Simulation summary

| compound | symmetry | case | functional | remark | average nearest-neighbor distance ⟨dNN⟩ [Å] | vertical distance between the film's topmost and bottommost nuclei [Å] | separation of the closest pair of atoms [Å] |
|---|---|---|---|---|---|---|---|
| η-Mn3N2 | I4/mmm | (101) surface, 10.9 Å film | DFT (r2SCAN) | not the ground state | 1.966 | 10.22 | 1.899 |